Calculated properties

| Crystal | Symmetry | Case | Theory | Energy relative to the unstrained structure [meV per atom] | Shear stress component [GPa] |
|---|---|---|---|---|---|
| rhombohedral Al₄P₃As | No. 160 | shear strain of +4.5% between the [11̄00] and [0001] directions | GFN1-xTB (tight binding) | 4.309 | 1.451 |